Computed values

Ba2MgReN4 (space group P21/m) / DFT-r2SCAN / root-mean-square displacement of Ba along one axis at 0 K 0.037 Å / root-mean-square displacement of Mg along one axis at 0 K 0.051 Å / root-mean-square displacement of Re along one axis at 0 K 0.028 Å / root-mean-square displacement of N along one axis at 0 K 0.061 Å
Heusler ScPd2Sn (space group #225) / DFT-r2SCAN / root-mean-square displacement of Sc along one axis at 0 K 0.046 Å / root-mean-square displacement of Pd along one axis at 0 K 0.047 Å / root-mean-square displacement of Sn along one axis at 0 K 0.037 Å
manganese indium chloride (Mn3In2Cl8) (space group #12) / r2SCAN+U+rVV10 / root-mean-square displacement of Mn along one axis at 0 K 0.055 Å / root-mean-square displacement of In along one axis at 0 K 0.058 Å / root-mean-square displacement of Cl along one axis at 0 K 0.065 Å
Bi3Se4Br (space group #12) / r2SCAN+rVV10 / root-mean-square displacement of Bi along one axis at 0 K 0.039 Å / root-mean-square displacement of Se along one axis at 0 K 0.045 Å / root-mean-square displacement of Br along one axis at 0 K 0.054 Å
BiMg2FeO6 (space group R3) / r2SCAN+U / root-mean-square displacement of Bi along one axis at 0 K 0.026 Å / root-mean-square displacement of Mg along one axis at 0 K 0.049 Å / root-mean-square displacement of Fe along one axis at 0 K 0.039 Å / root-mean-square displacement of O along one axis at 0 K 0.053 Å
PbSb2Te4 (space group #166) / r2SCAN+rVV10 / root-mean-square displacement of Pb along one axis at 0 K 0.040 Å / root-mean-square displacement of Sb along one axis at 0 K 0.045 Å / root-mean-square displacement of Te along one axis at 0 K 0.041 Å
lutetium manganese oxide (Lu2Mn2O7) (space group #227) / r2SCAN+U / root-mean-square displacement of Lu along one axis at 0 K 0.032 Å / root-mean-square displacement of Mn along one axis at 0 K 0.033 Å / root-mean-square displacement of O along one axis at 0 K 0.052 Å
quadruple perovskite CaCu3Mn4O12 (space group #204) / r2SCAN+U / root-mean-square displacement of Ca along one axis at 0 K 0.046 Å / root-mean-square displacement of Cu along one axis at 0 K 0.038 Å / root-mean-square displacement of Mn along one axis at 0 K 0.033 Å / root-mean-square displacement of O along one axis at 0 K 0.052 Å
copper zinc aluminum selenide (CuZn2AlSe4) (space group #121) / DFT-r2SCAN / root-mean-square displacement of Cu along one axis at 0 K 0.053 Å / root-mean-square displacement of Zn along one axis at 0 K 0.048 Å / root-mean-square displacement of Al along one axis at 0 K 0.052 Å / root-mean-square displacement of Se along one axis at 0 K 0.042 Å
lead thorium iodide (PbThI6) (space group #163) / r2SCAN+rVV10 / root-mean-square displacement of Pb along one axis at 0 K 0.044 Å / root-mean-square displacement of Th along one axis at 0 K 0.037 Å / root-mean-square displacement of I along one axis at 0 K 0.052 Å
FeVAsO6 (space group #102) / r2SCAN+U / root-mean-square displacement of Fe along one axis at 0 K 0.038 Å / root-mean-square displacement of V along one axis at 0 K 0.037 Å / root-mean-square displacement of As along one axis at 0 K 0.032 Å / root-mean-square displacement of O along one axis at 0 K 0.051 Å
holmium cobalt germanide (HoCoGe) (space group #62) / DFT-r2SCAN / root-mean-square displacement of Ho along one axis at 0 K 0.033 Å / root-mean-square displacement of Co along one axis at 0 K 0.044 Å / root-mean-square displacement of Ge along one axis at 0 K 0.039 Å